DFT results

PtSe2, sheet, -1.2% uniaxial strain in its plane, at right angles to a shortest lattice vector by GGA-PBEsol (remark: doubtful: the k-points may have missed a band edge, or a crossing of bands) → electron affinity χ 4.32 eV